compound & space group & theory & net magnetic moment μ [μ_B/atom] \\
\hline
ZrMoFe4 & F-43m & r2SCAN meta-GGA & 1.62 \\
CaScOsO₆ & P-31c & r2SCAN meta-GGA & 0.11 \\
La5Ni2In4 & Pbam & r2SCAN meta-GGA & 0.03 \\
RbNp₂F₁₁ & Ibam & r2SCAN+U & 0.00 \\